| Crystal | Symmetry | Case | Method | Remark | Result |
|---|---|---|---|---|---|
| P-42m AgIn5Se8(001) on I-42d CdSnP2(100) | - | - | r²SCAN+rVV10 with HSE06 band edges | - | barrier height for holes going from the film to the substrate -0.478 eV; barrier height for electrons going from the substrate to the film -0.496 eV |
| MoP(0001) (P-6m2) contact on InSe(0001) (P-6m2) | - | - | r²SCAN+rVV10 with HSE06 band edges | this method failed a lab check: a barrier's change between two metals on one substrate | φ_Bn 0.649 eV; φ_Bp 0.453 eV |
| KF(100) (Fm-3m) with an Al2O3(11-23) (R-3c) overlayer | - | - | r²SCAN+rVV10 | - | work of separation 1.15 J/m²; minimum interfacial distance 1.77 Å; interfacial dipole 3.21 eV |
| LaOCl/ZrSeS van der Waals heterostructure | - | - | r²SCAN+rVV10 with HSE06 band edges | this method failed a lab check: barrier for holes | barrier height for holes going from the bottom layer to the top layer 1.78 eV |
| RuSi/a-ZrO2 | - | - | r2SCAN | a learned potential made the glass | vacuum work function of the separated metal slab 4.54 eV; work per unit area to separate the interface without relaxation 1.67 J/m² |
| R-3m RbTbSe2(10-11) on F-43m GaAs(110) | - | - | r²SCAN+rVV10 | - | work of separation 0.190 J/m²; minimum interfacial distance 3.35 Å; interfacial dipole -0.754 eV |
| I41/amd Sn(101) on P4/mbm Hf3Si2(100), fit 2 | - | - | r²SCAN+rVV10 | - | work of separation 2.48 J/m²; minimum interfacial distance 2.64 Å; contact potential across the interface 0.974 eV |
| CdSe(0001)A (P63mc) with a CuPN2(100) (I-42d) overlayer | - | - | r²SCAN+rVV10 | - | work of separation 0.796 J/m²; minimum interfacial distance 2.24 Å; interfacial dipole 0.637 eV |
| Fm-3m Pd(111) on C2/m Lu2Si2O7(010), fit 3 | - | - | r²SCAN+rVV10 | - | minimum interfacial distance 2.20 Å; interfacial dipole 1.72 eV |
| GeO2(100) (P42/mnm) with a Si3N4(11-20) (P63/m) overlayer | - | - | r²SCAN+rVV10 | - | work of separation 1.86 J/m²; minimum interfacial distance 1.61 Å; interfacial dipole 0.729 eV |
| Td-MoTe2/WSSe monolayer (S side down) junction | - | - | r²SCAN+rVV10 | - | energy per unit area to separate the interface into unrelaxed slabs 0.271 J/m²; monolayer–substrate separation 3.43 Å; contact work function 4.64 eV; sheet-induced vacuum level shift -0.596 eV |
| Ca-Hg compound Ca3Hg | Pnma | (111) facet | r2SCAN | - | surface energy 0.58 J/m² |